According to r²SCAN+rVV10, the band of the O-H stretch of weakly hydrogen-bonded OH bonded to Si (the higher in wavenumber of 2 such; 3 modes per cell) at the reacting site before the step O-H* + MoOCl4 → O-MoOCl3* + HCl on α-cristobalite SiO₂(101) slab bearing 4.9 single silanols (≡Si-OH) per square nanometer of surface (1.6 nm² cell) (remark: not checked against measurements) has an infrared intensity (per cell, field normal to the surface) of 11 km/mol.

At the DFT (PBEsol) level, the band of the antisymmetric N-C stretch of CH3 bonded to N (mixed with the bend of CH bonded to two C and Hf; rock of CH3 bonded to N; the 3rd highest in wavenumber of 3 such; one mode per cell) at the reacting site after the step HfCp(NMe2)3 → Hf(C5H5)(NMe2)2* + NMe2* on clean silicon (100) surface with p(2×2) dimer buckling (1.2 nm² cell) (remark: not checked against measurements; the product may have lower forms) shows an infrared intensity (per cell, field normal to the surface) of 0.0 km/mol.